We ran r2SCAN+rVV10 on tetragonal (P42/nmc) HfO₂:Sc with Sc at a cation-site fraction of 6.25% and compensating V_O at an O-site fraction of 1.56% (Hf₃₀Sc₂O₆₃ SQS supercell, one configuration, matched to the polar phase's (001) plane at -2% biaxial strain, own lowest-energy orientation) and found that its mean Bader charge of Sc is 2.12 e, its mean Bader charge of Hf is 2.74 e and its mean Bader charge of O is -1.37 e.

We ran LDA on r2SCAN+rVV10 geometries on t-PbTiO₃, 180° domain wall, (110) wall plane (with a and b clamped to SrTiO3) (remark: not checked against measurements) and found that its wall energy is 166.9 mJ/m².

When a Siᵢ center in yttrium monosilicide (space group #63) (lowest-energy non-dumbbell interstitial found, in an open site) is calculated with r2SCAN + dilute-defect thermodynamics (remark: not checked against measurements; uses lower magnetic states in which it wasn't relaxed), the effective (Arrhenius) formation energy at 300 °C (stoichiometric crystal) is 3.18 eV, the effective (Arrhenius) formation energy at 300 °C (0.2 at.% excess Si) is 1.81 eV and the effective (Arrhenius) formation energy at 300 °C (0.2 at.% excess Y) is 5.26 eV.

When Pmmn Cu3Al(100) roughened by a half-monolayer strip of its own atoms between two straight steps (steps about 15.4 Å apart, 138 Å² surface cell, with the a axis shorter than b) is calculated with r²SCAN (remark: not checked against measurements), the fraction of reflected electrons that keep their in-plane wavevector is 0.38 and the fraction of electrons reflected into another band is 0.48.